First-principles data

We ran MACE-MPA-0 (machine-learned potential) on orthorhombic In₅N₂PAs₂ (Imm2, #44) and found that its bulk modulus B is 70 GPa.